DFT results

| formula | symmetry | functional | remark | energy of mixing ΔE_mix (reference states: SrAl₂Ge₂O₈ and SrGa₂Ge₂O₈, both in space group P3̄) [meV atom⁻¹] |
|---|---|---|---|---|
| SrAlGaGe2O8 | P3 | PBEsol | doubtful: the cell and its end members may not have kept one structure | 1.313 |